compound, symmetry, theory, result
Ta4Ir5Sb5, "I-4, #82", r2SCAN meta-GGA, elastic stiffness constant C16 -10.8 GPa
V6NiAs, "Pm-3, #200", r2SCAN + SOC, spin-only saturation magnetization μ₀M_s 0.37 T
Y4Mg3Au, "P4/mmm, #123", r2SCAN meta-GGA, formation energy per atom -0.32 eV atom⁻¹
La5Si3N, I4/mcm, r2SCAN meta-GGA, fractional change in magnetic moment per fractional change in volume 1.23; bulk modulus 55.1 GPa
Zr5MnZn4, "P4/mmm, #123", r2SCAN meta-GGA, elastic stiffness constant C11 132 GPa; elastic stiffness constant C12 96.9 GPa; elastic stiffness constant C13 86.5 GPa; elastic stiffness constant C33 126 GPa; elastic stiffness constant C44 69.2 GPa; elastic stiffness constant C66 70.8 GPa
PdPt7Bi2As2, I4/mmm, r2SCAN meta-GGA, zz component of the Bi electric-field-gradient tensor in its principal axis system -15.2 ×10²¹ V/m²; EFG asymmetry parameter η at the Bi site 0.00; magnitude of the Bi quadrupole coupling constant 155 MHz; highest-frequency Bi NQR line 25.8 MHz; zz component of the As electric-field-gradient tensor in its principal axis system -9.10 ×10²¹ V/m²; EFG asymmetry parameter η at the As site 0.00
InSiPo, "R-3m, #166", r2SCAN+rVV10, m*_DOS (electrons) 0.17 mₑ; effective density of states for electrons at room temperature 1.7e+18 per cm³; splitting between the lowest and second-lowest conduction bands 0.84 eV; hole mass 0.33 mₑ; valence-band density-of-states effective mass 0.77 mₑ; VB effective density of states at room temperature 1.7e+19 per cm³
La5Al2Se2, "Cmce, #64", r2SCAN+rVV10, average Bader volume of La 26.3 Å³; average Bader volume of Al 31.8 Å³; average Bader volume of Se 32.6 Å³
Ta3Zn, "P4/mmm, #123", r2SCAN meta-GGA, hyperbolic spectral bandwidth Δ(ħω) 0.00 eV; interband ε2 averaged over 800–2500 nm 32
Pd12SnBi3, "P4/mmm, #123", r2SCAN meta-GGA, nearest-neighbour Pd–Pd distance 2.81 Å; shortest Pd–Sn bond length 2.81 Å; shortest Pd–Bi bond length 2.89 Å
CaPd6Zn5, Cmmm, r2SCAN meta-GGA, free-carrier plasma frequency 5.56 eV; square root of the mean-square Fermi velocity 8.79 ×10⁵ m/s; λ × ρ0 14.7 ×10⁻¹⁶ Ω m²; minimum plasma energy ħω_p 4.64 eV; maximum plasma frequency 6.76 eV; product of resistivity and electron mean free path along the most favourable axis 10.3 ×10⁻¹⁶ Ω m²
C34H20N2O8, "P-1, #2", r2SCAN+rVV10, effective mass of holes at 2° to the a-axis 1.6 mₑ; hole effective mass at 12° from the normal to the ac plane 13 mₑ; mh* (4° from c*) 50 mₑ